## Ti₄GaAlN₂ [P-6m2]
MS1 results
DOS near E_F (about ±0.4 eV): 0.405 states/eV per atom

## MnFe3Ni8 [F222], neutral Mn-on-Fe antisite (next to 12 Ni), 36-atom cell
BEEF-vdW results
DOS near E_F (about ±0.4 eV): 1.001 states/eV per atom
spin polarization near E_F: -36.05 %
total magnetic moment per cell: 48.5 Bohr magnetons
largest single-site spin moment (m_max): 3.203 Bohr magnetons

## Ca3MgIn12 [P4/mmm], neutral Ca vacancy (site 1 of 2), 32-atom cell
DFT-PBEsol results
DOS near E_F (about ±0.4 eV): 0.499 states/eV per atom

## Mg₁₄CrGa [P-6m2], neutral hydrogen interstitial defect, 32-atom cell
SCAN+rVV10 results
DOS near E_F (about ±0.4 eV): 0.334 states/eV per atom
spin polarization near E_F: -6.45 %
total magnetic moment per cell: 8.584 Bohr magnetons
largest single-site spin moment (m_max): 4.054 Bohr magnetons

## Hf2GaN [R-3m], Pb substituting for Hf, 1 in 14
r2SCAN+rVV10+SOC results
DOS near E_F (about ±0.4 eV): 0.339 states/eV per atom

## Sr₅RhAg₂ [P-1]
DFT-HSE06 results
DOS near E_F (about ±0.4 eV): 0.531 states/eV per atom

## MnCo2Sn [Fm-3m], Ga substituting for Sn, 12.5% Ga
DFT-PBEsol results
DOS near E_F (about ±0.4 eV): 0.480 states/eV per atom
spin polarization near E_F: 49.15 %
total magnetic moment per cell: 39.2 Bohr magnetons
largest single-site spin moment (m_max): 3.190 Bohr magnetons

## Hg3Mg2S4Se [Imm2]
r2SCAN-L results
DOS near E_F (about ±0.4 eV): 0.244 states/eV per atom